First-principles data

formula & symmetry & functional & result \\
\hline
NiGaTe$_2$ (nickel gallium telluride) & I$\bar{4}$2d & r²SCAN+rVV10 & first-neighbor distance r(Ni–Te) 2.46 angstrom; first-neighbor distance r(Ga–Te) 2.66 angstrom \\
YCo2Sn2 & P21/m & DFT (r2SCAN) & first-neighbor distance r(Co–Sn) 2.46 angstrom; first-neighbor distance r(Y–Co) 3.11 angstrom \\
Sr$_2$Hg(BO$_3$)$_2$ & C2/m & DFT (r2SCAN) & first-neighbor distance r(B–O) 1.35 angstrom; first-neighbor distance r(Hg–O) 2.28 angstrom; first-neighbor distance r(Sr–O) 2.60 angstrom \\
NiCr$_5$S$_8$ (nickel chromium sulfide) & P2/m & DFT (r2SCAN) & first-neighbor distance r(Cr–S) 2.34 angstrom; first-neighbor distance r(Ni–S) 2.40 angstrom \\